First-principles data

HSE06 hybrid DFT gives a neutral In-on-Sc antisite (site 2 of 2) in ScInAl2N4 (P3m1) (48-atom cell, from the pure elements) (remark: doubtful: it includes the strain energy of another functional's geometry) an E_f of 3.76 eV.